Simulation summary

## the reaction Al(CH2CHCH2)(CH3)* → Al(CH3)* + CH2CHCH2* on Al-terminated NiAl(100)
rev-vdW-DF2 results
remark: this method puts whole depositions too far uphill
reaction energy at infinite separation of the adsorbed species: -1.09 eV

## otherwise adsorbate-free Si(001)-(2×1), reaction Ge2H5* → GeH2* + GeH3* (decomposition of an adsorbed fragment; the group's GeH3 moves to a surface Si atom that is two bonds from its site, and its Ge atom bonds to a surface Si atom that is three or more bonds from its site) at the two atoms of one dimer (Si-Ge2H5 and Si-H), periodic surface cell, 2.36 nm²
rev-vdW-DF2//r²SCAN+rVV10 results
remark: not checked against measurements; other bonds change too; the reference surface relaxed to a lower form; the surface rearranged as it relaxed
Δ_rE: -0.19 eV

## interstitial O near the interface of amorphous HfO2 on amorphous InGa3Zn2O8, 0.2 Å into the amorphous InGa3Zn2O8 from interface 1, bonded to 1 Hf + 1 O + 1 Zn at charge 0, bonded to 1 Hf + 1 In + 1 Zn at charge -2
HISS results
remark: one site in one model; shallow levels aren't counted; includes a wider rearrangement of the stack; the defect moves or rebonds away from this site; its depth differs with its charge
preferred charge state for a Fermi level at the valence band top of amorphous InGa3Zn2O8: 0.00 e
most stable charge state when E_F lies at the CBM of a-InGa3Zn2O8: -2 e

## formation of the [AsO(C2H3O2)(OH)]⁻ anion by H⁺ release from aqueous [As(C2H3O2)(OH)2], ligand, in any protonation state: acetate
PBE0-D3(BJ)/SMD//B3LYP-D4 with 12 explicit outer waters results
remark: the same calculation in ωB97M-V/SMD missed its lab check; the method's mean absolute error on like measurements is 2.2 log units
acidity constant pK_a at 25 °C: 7.7

## F solute atom at the [1-10]-axis Σ11 symmetric tilt CSL boundary on the (113) plane of fcc Al, one impurity atom per 0.93 nm²
PBEsol results
remark: only its sign in r2SCAN was checked against measurements
solute-induced change in the work of separation per solute atom in the Rice-Wang model, solute staying where cleavage leaves it (negative = embrittling): -1.06 eV

## In-Ga-O in the amorphous phase (In:Ga at. ratio 1:1), metal atom (of those within 4 Å) whose 1s level changes most at an O vacancy (charge +2)
HSE06 ΔSCF on r²SCAN geometries results
remark: not checked against measurements; a learned potential made the glass; some sites include a lasting rearrangement of the glass
intersite spread in the chemical shift of the Ga 2p photoelectron binding energy (1σ, restricted to the 11 sites where that atom is Ga): 0.50 eV

## HZO in Pc, W on the Hf site paired with F on the O site, polar orthorhombic phase, Hf and Zr in alternate (001) planes, charge +1, spin 1, on the O site with 2 Hf and 1 Zr at a mean 2.11 Å, about C1 symmetry, nucleus: Zr with 7 O at 2.03 to 2.29 Å, 3.38 Å from the atom with the most spin
r²SCAN on HSE06 geometries results
remark: not checked against measurements
e²qQ/h (⁹¹Zr): 22.3 MHz

## In-Ga-O in the amorphous phase (In:Ga at. ratio 1:5), O atom (bonded to 1 In and 2 Ga at 1.83 to 2.16 Å), pristine, quenched model 4
LAK on r²SCAN geometries results
remark: such values missed their lab check; a learned potential made the glass; the sign means little, as η is near 1
¹⁷O quadrupolar coupling constant C_Q: -3.27 MHz

## the aqueous cleavage of the Sn-O bond of SnF3-OSi(OH)3 (a cluster model of a silicate of Sn) by HF with H3O⁺, 3 further explicit waters, etchant at 1 mol/L, its parts already together, an alternative to the lowest path found, a path on which the metal first binds the new group
ωB97M-V/C-PCM//B3LYP-D4 results
remark: this method missed its lab check; the metal has fewer neighbors than in many solids, so may react far more easily than its film; the metal may hold too few waters; ωB97M-V's barriers on metals are below measured ones; forms with a further bridge, which can be much lower, were left out
Gibbs energy of activation at 25 °C taken as the largest increase from the reactants or any preceding minimum: 40.0 kJ mol⁻¹

## Hf(NH)F2(ads) → Hf(NH)F(ads) + F(ads) on HfN(100) with mixed Hf/N termination
harmonic transition-state theory on rev-vdW-DF2 results
remark: this method missed its lab check on barriers
log10 of the forward rate coefficient in s⁻¹ at 200 °C: 2.6
log10 of the forward rate coefficient in s⁻¹ at 300 °C: 4.2
log10 of the forward rate coefficient in s⁻¹ at 400 °C: 5.4
log10 of the reverse reaction rate per site in s⁻¹ at unit coverages and 300 °C: 5.1

## an O vacancy near the interface of amorphous Al2O3 on amorphous In3GaZn2O8, 1.3 Å into the amorphous Al2O3 from interface 1
HSE06 results
remark: one site in one model; one charge is only metastable; the defect moves or rebonds away from this site; a lower state of another sort isn't counted; a lower structure may be missing; this method missed its lab check
thermodynamic charge-state transition energy (+2/+1) measured from the valence band top of amorphous In3GaZn2O8: 4.02 eV
thermodynamic charge-state transition energy (+2/0) measured from the valence band top of amorphous In3GaZn2O8: 3.37 eV

## 4H-SiC in P63mc, Os on Si's site, 4H polytype, charge +2, spin 1, on the quasi-cubic site of Si, about C3v symmetry, nucleus: C with 4 Si at 1.88 to 1.92 Å, 3.1 Å from the atom with the most spin
PBEsol on HSE06 geometries results
carbon-13 contact hyperfine coupling: -1.19 MHz
anisotropic ¹³C HFC A_aniso (A∥ = A_iso + 2A_aniso): 0.39 MHz
integrated spin magnetization in the atom's Voronoi volume: -0.003 electrons